DFT-PBEsol gives Co2 Ni1 Pt3 (C2/m, no. 12) an electronic density of states near the Fermi level (within about 0.2 eV) of 1.094 states/eV per atom, a spin polarisation in the vicinity of the Fermi level of -63.78 % and a largest local spin magnetic moment μ<sub>spin</sub> of 1.865 μ_B.

PBE+D3(BJ) gives Mo1 S2 Se2 Ta1 (P-6m2, no. 187) ((0001) biaxial strain, ε = +3%) (remark: doubtful: the average over energy may be far from the value at the Fermi level itself, and can even change the other way) an electronic density of states near the Fermi level (within about 0.2 eV) of 0.437 states/eV per atom.

DFT-PBEsol gives Ni6SbTe2 (I4mm) (+2.25% shear strain between [001] and [100]) an electronic density of states near the Fermi level (within about 0.2 eV) of 0.706 states/eV per atom, a strain energy of 1.365 meV/atom and a shearing stress of 1.291 GPa.

DFT-PBE predicts that Ru2NiSi6 (Immm) has an electronic density of states near the Fermi level (within about 0.2 eV) of 0.364 states/eV per atom.

DFT-PBE gives C1 N2 Zr3 (P-3m1, no. 164) (+1.5% strain applied along the [1-100] axis) an electronic density of states near the Fermi level (within about 0.2 eV) of 0.297 states/eV per atom.

DFT-r2SCAN predicts that Ta3GeSn2 (P3m1) has an electronic density of states near the Fermi level (within about 0.2 eV) of 0.639 states/eV per atom.

DFT (LDA) predicts that Ge1 Pd2 Sn1 (Pmn2<sub>1</sub>, no. 31) has an electronic density of states near the Fermi level (within about 0.2 eV) of 0.235 states/eV per atom.

PW91+SOC gives Mo (Im-3m, no. 229) an electronic density of states near the Fermi level (within about 0.2 eV) of 0.625 states/eV per atom and a mean carrier speed at the Fermi energy of 7.864 10⁵ m/s.

DFT-r2SCAN predicts that Pt1 Si1 (Pm-3m, no. 221) has an electronic density of states near the Fermi level (within about 0.2 eV) of 0.295 states/eV per atom and a mean carrier speed at the Fermi energy of 10.69 10⁵ m/s.

PBEsol+D3(BJ) gives C4 Ge1 Si5 (Imm2, no. 44) an electronic density of states near the Fermi level (within about 0.2 eV) of 0.086 states/eV per atom.

DFT-PBE predicts that Cr3 Mo3 Sn2 (R32, no. 155) has an electronic density of states near the Fermi level (within about 0.2 eV) of 0.809 states/eV per atom.

DFT-PBE gives NiAs-type AuSn (-2% strain applied along the [1-100] axis) an electronic density of states near the Fermi level (within about 0.2 eV) of 0.341 states/eV per atom, a mean carrier speed at the Fermi energy of 11.14 10⁵ m/s, a strain energy of 0.423 meV/atom and an axial stress under uniaxial loading (tensile positive) of -0.450 GPa.

DFT (LDA) predicts that H8 Sb1 Ta1 (Pmmm, no. 47) has an electronic density of states near the Fermi level (within about 0.2 eV) of 0.266 states/eV per atom.

SCAN gives N5 Nb1 Ti2 Zr2 (C2/m, no. 12) ((001) biaxial strain, ε = -1%) an electronic density of states near the Fermi level (within about 0.2 eV) of 0.374 states/eV per atom.

DFT-PBEsol predicts that Fe1 Pt3 (Pm-3m, no. 221) (same cell size and shape as Ni<sub>3</sub>Fe) has an electronic density of states near the Fermi level (within about 0.2 eV) of 1.102 states/eV per atom, a mean carrier speed at the Fermi energy of 3.894 10⁵ m/s, a spin polarisation in the vicinity of the Fermi level of -13.48 % and a largest local spin magnetic moment μ<sub>spin</sub> of 2.190 μ_B. In experiments on unstrained Fe1 Pt3 (Cu3Au type, Pm-3m), the ordered moment is 3.3 μB (for Fe, atomically ordered, neutron diffraction).

DFT-PBEsol predicts that TiTaRu2 (Fm-3m) (remark: doubtful) has an electronic density of states near the Fermi level (within about 0.2 eV) of 0.862 states/eV per atom.

MS2 gives N1 V1 (Fm-3m, no. 225) (same cell size and shape as NbN) (remark: doubtful) an electronic density of states near the Fermi level (within about 0.2 eV) of 1.192 states/eV per atom.

AM05 predicts that Cr1 W4 (R-3m, no. 166) (under biaxial strain of -3% in the (11-20) plane, other dimensions fixed) has an electronic density of states near the Fermi level (within about 0.2 eV) of 0.538 states/eV per atom.

WC gives Cu1 W1 (Pm-3m, no. 221) an electronic density of states near the Fermi level (within about 0.2 eV) of 1.077 states/eV per atom and a mean carrier speed at the Fermi energy of 4.010 10⁵ m/s.

vdW-DF-C09 gives La1 Lu1 Te6 (Amm2, no. 38) (uniaxial [100] strain of +2.4%, laterally clamped) an electronic density of states near the Fermi level (within about 0.2 eV) of 0.280 states/eV per atom.

DFT-r2SCAN predicts that Ir1 Mn1 Ti2 (P4/mmm, no. 123) (remark: doubtful) has an electronic density of states near the Fermi level (within about 0.2 eV) of 0.172 states/eV per atom.

revPBE gives C1 Hf3 N2 (Immm, no. 71) an electronic density of states near the Fermi level (within about 0.2 eV) of 0.254 states/eV per atom.

revTPSS gives Pd3 Pt2 Ru1 Si3 (Pm, no. 6) an electronic density of states near the Fermi level (within about 0.2 eV) of 0.409 states/eV per atom.

DFT (LDA) predicts that Ag5CuSn2 (Pm) has an electronic density of states near the Fermi level (within about 0.2 eV) of 0.263 states/eV per atom.